ErAl2 in Fd-3m, +1.6% biaxial strain in the (001) plane
functional: DFT-PBEsol
volume: 20.1 Å³ per atom

Ba2SrI6 in P-62m, +1.6% uniaxial strain along [11-20]
functional: DD-RSH-CAM
calculated band gap: 4.45 eV

Y5ScNi2Zn4 in C2/m, +3% biaxial strain in the (001) plane
functional: hybrid DFT (HSE06)
calculated band gap: 0.00 eV

LiLaNiSi in F-43m
functional: DFT-PBEsol
lowest optical phonon at the zone centre (negative if imaginary): 106.3 cm⁻¹

DyPtPb in F-43m
functional: DFT-PBEsol
remark: not the ground state
formation energy: -0.76 eV per atom

ditantalum silicide in I4/mcm, ε_[100] = +1.6%, uniaxial
functional: HISS
calculated band gap: 0.00 eV
experiment: unstrained Ta2Si (I4/mcm): band gap = 0 eV (metallic, no gap)

ZrCo2SiGe in I4mm
functional: TM
density of states within about 0.4 eV of the Fermi level: 0.600 states/eV per atom

C28H14Cl2N4 in P-1, +1.5% biaxial strain in the (001) plane
functional: HSE06+D3(BJ)
remark: doubtful: the k-mesh, or the interpolation on it, may be too coarse
calculated smallest direct gap: 0.235 eV

FrAg2CuTe2 in C2/m
functional: DFT-PBEsol
mean electron effective mass: 0.35 electron masses

Pd2PtCu5 in Cmmm
functional: BEEF-vdW
calculated band gap: 0.00 eV

Sr2OTe in P4/nmm
functional: hybrid DFT (HSE06)
volume: 27.2 Å³ per atom

Sc4PtPd2Zn in R-3m
functional: DFT (r2SCAN)
density of states within about 0.2 eV of the Fermi level: 0.653 states/eV per atom
shear modulus (Hill average): 34.83 GPa
Young's modulus (Hill average): 94.95 GPa
elastic constant C11: 170.6 GPa
elastic constant C12: 92.79 GPa
elastic constant C13: 83.62 GPa

C5N4 in R3c, +1% biaxial strain parallel to (11-20)
functional: PET-OMat-S+D3(BJ) (machine-learned potential)
volume: 14.8 Å³ per atom

K3SeO4F in P-43m
functional: optB88-vdW
remark: doubtful
hole mass (harmonic mean over directions): 5.414 m_e

ScFeGe in I4/mmm, AFM stacking of FM (100) layers
functional: DFT-PBEsol
calculated band gap: 0.00 eV

CsK2AsO4 in I-42m, +1% axial strain along [110] at fixed cross-section
functional: DFT (r2SCAN)
remark: doubtful
hole mass (harmonic mean over directions): 3.743 m_e